Computed values

When the Ge-vacancy pair (Ge_Zr–V_O) in monoclinic ZrO₂ (P2₁/c) (most stable geometry for each charge state) is calculated with HSE (remark: not checked against measurements), the ε(0/−) − E_v is 4.18 eV, the d(E_T − E_V)/dp, 0/-1 level is 3 meV/GPa and the rate of change with pressure of E_C − E_T for the (0/-1) level is -6 meV/GPa.
When Ga on Sb's site in rhombohedral Sb2Te3 (R-3m) is calculated with DD-RSH-CAM (remark: an unsure finite-size correction; spin-orbit coupling matters here, and is left out; a charge may not be stable; this method missed its lab check), the ε(0/−) − E_v is 0.06 eV, the E_c − ε(0/−) is 0.22 eV, the ε(−/2−) − E_v is 0.09 eV and the E_c − ε(−/2−) is 0.19 eV.
When the vacancy-H pair (V_Mg–Hᵢ) in rock-salt MgO (most stable geometry for each charge state) is calculated with DD-r2SCAN (remark: not checked against measurements), the ε(+/0) − E_v is 1.28 eV, the d(E_T − E_V)/dp, +1/0 level is -8 meV/GPa and the rate of change with pressure of E_C − E_T for the (+1/0) level is 73 meV/GPa.
We ran HISS on interstitial N in beta-Si3N4 (P63/m) (net spin 1 μB at charge -2 and 0 μB at charge -3, in a metastable form at charge -3) (remark: one charge is never the lowest (negative U); this method missed its lab check) and found that its ε(2−/3−) − E_v is 4.58 eV and its E_c − ε(2−/3−) is 2.04 eV.
When Se on O's site in Si2ON2 (Cmc21) is calculated with DD-RSH-CAM (remark: the host's gap may be too wide), the ε(+/0) − E_v is 1.60 eV and the E_c − ε(+/0) is 6.51 eV.
When V_Se defect in a suspended 1T-HfSe₂ monolayer is calculated with r2SCAN+rVV10 (remark: a shallow level, mostly set by the cell's size; depends on the cell's size; such values missed their lab check), the ε(2+/+) − E_v is 0.46 eV, the E_c − ε(2+/+) is 0.49 eV, the position of the +2/+1 defect transition level relative to E_vac is -5.43 eV, the ε(+/0) − E_v is 0.76 eV, the E_c − ε(+/0) is 0.19 eV and the position of the +1/0 defect transition level relative to E_vac is -5.13 eV.
When an adatom of Ag on free-standing monolayer h-BN is calculated with rev-vdW-DF2 (remark: such values missed their lab check), the ε(+/0) − E_v is 0.12 eV, the position of the +1/0 defect transition level relative to E_vac is -5.85 eV, the ε(0/−) − E_v is 3.62 eV and the position of the 0/-1 defect transition level relative to E_vac is -2.35 eV.
When the C-Zn pair (C_Si–Zn_Si) in diamond cubic Si (total spin moment of 1 μB in the -1 charge state and 0 μB in the -2 charge state) is calculated with HISS (remark: this method missed its lab check), the ε(−/2−) − E_v is 0.86 eV and the E_c − ε(−/2−) is 0.56 eV.
We ran HSE on a B vacancy in cubic BAs (total spin moment of 3 μB in the 0 charge state and 2 μB in the -1 charge state) (remark: the spin is unsure) and found that its ε(0/−) − E_v is 0.73 eV and its E_c − ε(0/−) is 1.09 eV.
When an As-on-Ga antisite defect in zinc-blende GaAs (total spin moment of 1 μB in the +1 charge state and 0 μB in the 0 charge state) is calculated with DD-r2SCAN (remark: this level is far from its measurements), the ε(+/0) − E_v is 0.82 eV and the E_c − ε(+/0) is 0.53 eV.
We ran DD-RSH-CAM on Mo replacing Al in cubic AlSb (remark: spin-orbit coupling matters here, and is left out; less sure for a partly filled d or f shell) and found that its ε(+/0) − E_v is 0.58 eV, its E_c − ε(+/0) is 1.21 eV, its ε(0/−) − E_v is 1.08 eV and its E_c − ε(0/−) is 0.71 eV.
When K on C's site in 4H-SiC (P63mc) (on the 2b site with 4 Si neighbours at a mean 1.88 Å) is calculated with HSE (remark: the host's gap may be too narrow), the ε(−/2−) − E_v is 2.78 eV and the E_c − ε(−/2−) is 0.36 eV.